MgSnBi2 (I-42d), (112) surface by r2SCAN+rVV10 => surface energy γ 0.47 J m⁻²
ScTaOs2 (Fm-3m) by r2SCAN meta-GGA => compression modulus 249 GPa
Hg5I2 (C2/m, monoclinic) by QSGW with the vertex => quasiparticle band gap from QSGW including vertex corrections 1.73 eV, Eg^dir (QSGW + vertex) 2.16 eV
Zr3Te2 (I4/mmm) by optB86b-vdW => V/N 25.1 Å³/atom
Hf3GeO8 (I-42m, tetragonal) by a learned potential, harmonic, on a structure that the potential relaxed and DFT didn't => frequency of the softest zone-centre optic mode with a machine-learning interatomic potential (negative when imaginary) 96 1/cm, highest Γ-point phonon frequency without LO-TO splitting (machine-learning potential) 788 1/cm, MLIP-predicted frequency of the softest cell-doubling mode (negative for an unstable mode) 40 1/cm, wavenumber of the largest imaginary mode from a machine-learned force field (written as negative, 0 if absent) 0 1/cm, highest phonon frequency from a machine-learned interatomic potential 860 1/cm, first moment of the normalised phonon DOS from a machine-learned potential 398 1/cm
ZnCdAu2 (P4/mmm, tetragonal) by r2SCAN meta-GGA => E_f -0.22 eV per atom
BeHg2Te3 (Cmc21, orthorhombic), Bi replacing Te by r2SCAN+rVV10, against HSE06's band edges => acceptor level position above Ev 0.08 eV, distance of the deepest charge transition level from the closer band edge 0.08 eV
(4 1 1) Al3TaZr4 surface (I4/mcm, tetragonal) by r2SCAN meta-GGA => workfunction 3.88 eV
(11-22) D8₈ Mn5Si3 surface, slab: large by r2SCAN meta-GGA => meta-GGA (r2SCAN) adsorption energy for *H -0.58 eV, meta-GGA (r2SCAN) adsorption energy for *S -2.29 eV, hydrogen adsorption energy minus sulfur adsorption energy with the r2SCAN meta-GGA functional 1.71 eV
Nb3TiO6 (R-3, rhombohedral) by DD-RSH-CAM with spin-orbit coupling => calculated band gap Eg 1.51 eV
Sc2Co5B4 (Pbam) by r2SCAN meta-GGA => mass density 6.50 g/cc, ΔE vs. competing phases 109 meV per atom, crystal binding energy relative to isolated atoms 5.53 eV per atom, total DOS at the Fermi energy 0.24 per eV per atom
(11-22) Pd3Mg2Y3 surface (P63/mcm, hexagonal) by r2SCAN meta-GGA => surface energy γ 1.16 J m⁻²